{"formula": "Ga2PAs", "sg": "Ima2", "xc": "PET-OMAD-S (machine-learned potential)", "energy relative to the P-4m2 order [meV/atom]": 0.782}